Calculated properties

BeSe4Zn3 [P-43m, No. 215], +3% uniaxial strain along [001], other dimensions held; GLLB-SC; mean electron mass 0.15 electron masses